Calculated properties

crystal	space group	method	density [g/cm³]	energy above competing phases [meV/atom]
Sr2TaMoO6	I4/m	r2SCAN+U	6.93	-55